First-principles data

- La$_2$ScAlO$_6$ [P$\bar{6}$m2]: MACE-MPA-0 (machine-learned potential) volume 14.5 Å³/atom